Simulation summary

RbAgO (space group I4/mmm) (-1.5% biaxial strain in the (100) plane) was studied in DFT-r2SCAN, where its conduction-band effective mass equals 0.55 m_0.

CdGeAs2 (space group Aem2) (+0.8% biaxial strain in the (100) plane) was studied in DFT-r2SCAN, where its lattice parameter a equals 8.381 Å, its b equals 8.450 Å, its length of lattice vector c equals 11.65 Å, its density equals 5.393 g/cc, its average nearest-neighbor distance equals 2.474 Å and its shortest Cd–neighbor distance in the first coordination shell equals 2.606 Å. Measurements on unstrained CdGeAs2 (amorphous) find a density of 5.35 g/cm³ (298 K).

Within PET-OMAD-S (machine-learned potential), AlCuCs2Br6 (space group Fm-3m) (remark: without LO-TO splitting) is found to have a top zone-centre optical mode of 246 cm^-1.

Within PBEsol+D3, MgCdSn2O6 (space group R3) (-0.5% biaxial strain in the (0001) plane) is found to have a conduction-band effective mass of 0.22 m_0.

TiNbO4 (space group I-4m2) was studied in SevenNet-l3i5 (machine-learned potential), where its volume per atom equals 12.7 Å³/atom.

LaYSc2O6 (space group P4/mmm) was studied in DFT-r2SCAN, where its ΔHf equals -3.54 eV/atom.

HfZnNa2O4 (space group C2/m) was studied in DFT-PBEsol, where its ΔHf equals -2.29 eV/atom.

BeSiAs2 (space group R3m) was studied in DFT (LDA), where its ΔHf equals -0.13 eV/atom.